L12 Pt3Sn by SevenNet-l3i5 (machine-learned potential) => speed of sound (longitudinal, polycrystalline) 3.803 km/s, vt (polycrystal) 1.562 km/s, elastic-constant Debye temperature TD 205.6 K
HfCuAl [F-43m] by PET-OMat-S (machine-learned potential) => speed of sound (longitudinal, polycrystalline) 4.795 km/s, vt (polycrystal) 2.671 km/s, elastic-constant Debye temperature TD 338.7 K